formula & space group & system & method & remark & result \\
\hline
Sc4InAl & P-6m2 & - & DFT-r2SCAN & - & cell parameter a 4.963 angstrom; cell length c 6.236 angstrom; calculated density 4.015 g/cc; mean NN distance 2.923 angstrom; shortest Sc–neighbor distance in the first coordination shell 2.865 angstrom; d$_{max}$ from Sc to its first coordination shell 3.281 angstrom \\
Hf4PtZn & P4/mmm & - & DFT-PBEsol & - & intrinsic resistivity at 300 K 40 μΩ-cm \\
Hf6TeSe3 & Amm2 & +1.5% biaxial strain in the (001) plane, other dimensions held & rVV10 & without LO-TO splitting & highest-frequency Γ mode without LO–TO splitting 189 1/cm \\
C$_{5}$Si$_{4}$Ti & P3m1 & - & GFN1-xTB (tight binding) & - & conduction-band effective mass 1.43 mₑ \\
LiO$_{6}$ScSn$_{2}$ & R3 & +2.4% uniaxial deformation along [0001] & DFT-PBEsol & - & lowest zone-center optical phonon frequency (negative if imaginary) 155.9 1/cm \\
INaO$_{6}$Sr$_{2}$ & R$\bar{3}$ & - & DFT-PBEsol & doubtful: the cell is unstable against strain in DFT & C$_{11}$ 122.3 GPa; C$_{12}$ 66.53 GPa; C$_{13}$ 46.69 GPa; C$_{33}$ 146.0 GPa; C$_{44}$ 1.88 GPa \\
Al$_{4}$NP$_{3}$ & Amm2 & - & GFN1-xTB (tight binding) & - & cell volume per atom 19 A^3/atom \\
CoNiPd$_{2}$ & C2/m & - & DFT-PBEsol & - & mean density of states in a window of roughly ±0.2 eV centred on E$_{F}$ 1.168 states/eV per atom; average band velocity magnitude at E$_{F}$ 2.746 10⁵ m/s; spin polarization near the Fermi level -72.29 %; Voigt–Reuss–Hill shear modulus 94.05 GPa; aggregate Young's modulus Y (VRH) 245.8 GPa; maximum atom-resolved spin moment 1.981 μB \\